DFT results

Calculations on O₂ as a molecular interstitial in an amorphous InGaZnO₄ matrix (site adjoining a void, optimized at q = 0 to O₂ of spin multiplicity 3, one O with no M–O bond, the other with a 2.25 Å bond to Zn, εF at the CBM, chemical potential set by O₂ gas) with HSE06 (relaxed in HSE06) (remark: a learned potential made the glass; not checked against measurements, and a related check on crystals missed; without dispersion; one site in one model) yield an E_form, charge state 0 of 1.59 eV, an E_form, charge state -1 of 0.74 eV and an E_form, charge state -2 of 0.30 eV.